According to r2SCAN+rVV10, amorphous Si0.59Zn0.23Y0.11Na0.07Ox (remark: a learned potential made the glass) has a mean Born effective charge (BEC) on sodium atoms of 1.13 e, a mean Born effective charge (BEC) on oxygen atoms of -1.74 e, a mean Born effective charge (BEC) on silicon atoms of 3.19 e, a mean Born effective charge (BEC) on yttrium atoms of 3.56 e and a mean Born effective charge (BEC) on zinc atoms of 1.99 e.